First-principles data

[PW6B95-D3(BJ)//ωB97X-D3(BJ)] entrance-channel complex of the gas-phase WF6 + AlCl3 → WClF5 + AlCl2F exchange reaction, spin multiplicity 1 (remark: not checked against measurements): ΔH(298 K) relative to separated reactants = -38.0 kJ mol⁻¹
[ωB97M-V//ωB97X-D3(BJ)] reactant complex of the gas-phase reaction MoO2Br2 + Si(OH)2(OSiH3)2 → MoO2(OSi(OH)(OSiH3)2)Br + HBr, singlet; second reactant: a molecular model of a geminal silanol; surface modeled: silica (remark: not checked against measurements): ΔH(298 K) relative to separated reactants = -45.0 kJ mol⁻¹
[PW6B95-D3(BJ)//ωB97X-D3(BJ)] the reactant complex of the gas-phase ligand exchange Al(CH3CH(CH3)O)(CH3)2 + BH3 → AlH(CH3CH(CH3)O)(CH3) + BH2CH3, singlet (remark: not checked against measurements): ΔH(298 K) relative to separated reactants = -160.3 kJ mol⁻¹
[ωB97M-V//ωB97X-D3(BJ)] precursor complex for the gas-phase CuCl + SiH2 → Cu(SiH2Cl) insertion, spin multiplicity 1 (remark: not checked against measurements): ΔH(298 K) relative to separated reactants = -179.5 kJ mol⁻¹
[r2SCAN-D4//ωB97X-D3(BJ)] pre-reaction complex of the gas-phase oxidative addition MoCl4 + NH3 → MoH(NH2)Cl4, triplet electronic state (remark: not checked against measurements): ΔH(298 K) relative to separated reactants = -102.3 kJ mol⁻¹
[PW6B95-D3(BJ)//ωB97X-D3(BJ)] intermediate of the gas-phase ligand exchange ScCp3 + Al(CH3)3 → Sc(CH3)Cp2 + Al(CH3)2Cp, singlet state, old and new bonds both present (remark: not checked against measurements): ΔH(298 K) relative to separated reactants = -41.6 kJ mol⁻¹
[ωB97M-V//ωB97X-D3(BJ)] intermediate of the gas-phase silylation Pt(MeCp)(CH3)3 + SiH2Cl2 → Pt(SiHCl2)(MeCp)(CH3)2 + CH4, singlet state, reacting bonds present: old Pt–C and new Pt–Si only (remark: not checked against measurements): ΔH(298 K) relative to separated reactants = 106.0 kJ mol⁻¹
[PW6B95-D3(BJ)//ωB97X-D3(BJ)] entrance-channel complex of the gas-phase MoCl5 + Zn(C2H5)2 → Mo(C2H5)Cl4 + Zn(C2H5)Cl exchange reaction, spin multiplicity 2 (remark: not checked against measurements): ΔH(298 K) relative to separated reactants = -26.3 kJ mol⁻¹